Computed values

1. K₂CdAsH (space group P2₁/m), Ga on the Cd site (GaCd), 1 in 8: DFT (PBEsol) energy of substitution 0.53 eV
2. Rb₂AgNiF₆ (110) (space group Fm-3m), 8.9 Å film: hybrid DFT (HSE06) max. atomic spin moment m_s 1.057 μ_B
3. W₂Fe₃P (10-10) (space group P6₃/mmc), 8.2 Å film: DFT (PBEsol) electronic density of states near the Fermi level (within about 0.2 eV) 1.197 states/eV per atom, degree of spin polarisation around E_F -11.78 %, max. atomic spin moment m_s 2.167 μ_B
4. kaliochalcite (KH₃Cu₂S₂O₁₀), neutral O vacancy defect (VO) (site 3 of 4), 36-atom cell: hybrid DFT (HSE06) (remark: doubtful) calculated widest band gap in the vicinity of the Fermi level 2.829 eV
5. Sc₂S (space group P6₃mc), neutral Sc vacancy defect (VSc) (site 1 of 2), 24-atom cell: HISS electronic density of states near the Fermi level (within about 0.4 eV) 0.602 states/eV per atom
6. MgPd₃In₃ (space group R-3m), Pb on the In site (PbIn), 1 in 12: hybrid DFT (HSE06) electronic density of states near the Fermi level (within about 0.4 eV) 0.339 states/eV per atom
7. Lu2TiO5 (space group Cmcm), (001) surface, 5.1 Å film: HSE03 electron affinity 1.41 eV
8. La₂NiGa₆ (111) (space group Fm-3m), 5.1 Å film: r2SCAN+rVV10 surface energy per unit area 1.26 J/m^2